At the RPBE//rev-vdW-DF2 level, SiCl4* → SiCl3* + Cl* on the Si-terminated Mo3Si(110) surface with 3.7 PF3/nm² preadsorbed (A = 1.35 nm²) (remark: a lower path may have been missed; DFT didn't follow the whole path; the reactant is unbound in this method, so this means little) shows an E_a from the adsorbed reactant of 1.65 eV.

At the RPBE//rev-vdW-DF2 level, the splitting of an acac ligand from adsorbed Rh(acac)3, giving adsorbed Rh(acac)2 and co-adsorbed acac, on the rhodium (111) surface precovered with 1.3 acac per square nanometre (1.57 nm² cell, acac: acetylacetonate) (remark: DFT didn't follow the whole path; further bonds break past the saddle; the reactant is unbound in this method, so this means little) shows an E_a from the adsorbed reactant of 1.45 eV.

At the optB88-vdW//rev-vdW-DF2 level, NH3* → NH2* + H* on acac-precovered Mo(110) (1.7 acac/nm²) (1.75 nm² cell, acac: acetylacetonate) (remark: the same calculation in rev-vdW-DF2 missed its lab check on clean surfaces' barriers; the search may have missed a lower arrangement of the layer) shows an E_a from the adsorbed reactant of 0.83 eV and an E_a,rev (from separately adsorbed products) of 1.88 eV.

At the optB88-vdW//rev-vdW-DF2 level, the reaction cyclo[CH(SiI2)CHCHCHCH]* → (Cp)* + SiI2* on Sc/Si-terminated ScSi(010) (axes c < a < b) (remark: the same calculation in rev-vdW-DF2 missed its lab check; a reactant or product has no intact minimum; further bonds break past the saddle) shows an E_a from the adsorbed reactant of 0.48 eV.

According to r²SCAN+rVV10//rev-vdW-DF2, CH3OH* → CH2OH* + H* on Hf/N-terminated HfN(100) (remark: the same calculation in rev-vdW-DF2 missed its lab check) has an E_a from the adsorbed reactant of 1.40 eV and a TS energy vs. gas-phase reactant of 0.37 eV.

According to RPBE//rev-vdW-DF2, the reaction Si2Cl6* → SiCl2SiCl3* + Cl* on Si-terminated PtSi(011) (axes b < a < c) precovered with 3.8 CH2CHCH2 per nm² (1.58 nm² cell) (remark: the barrier may be too high, as the path starts above the reactants' lowest state; the barrier may be too low, as DFT didn't follow the whole path; the reactant is unbound in this method, so this means little) has an E_a from the adsorbed reactant of 1.15 eV.

According to r²SCAN+rVV10//rev-vdW-DF2, the reaction Ni(EtCp)2* → Ni(EtCp)* + (EtCp)* on Al/Ni-terminated NiAl(110) precovered with 7.3 CH3 per nm² (A = 1.64 nm²) (remark: the same calculation in rev-vdW-DF2 missed its lab check on clean surfaces' barriers; the barrier may be too high, as the path starts above the reactants' lowest state; a lower path, on which other bonds change too, may exist) has an E_a from the adsorbed reactant of 2.67 eV and a TS energy vs. gas-phase reactant of 1.82 eV.

According to optB88-vdW//rev-vdW-DF2, the bond scission of adsorbed PFO that gives PO* and F* on cobalt (0001) (remark: the same calculation in rev-vdW-DF2 missed its lab check) has an E_a from the adsorbed reactant of 0.74 eV.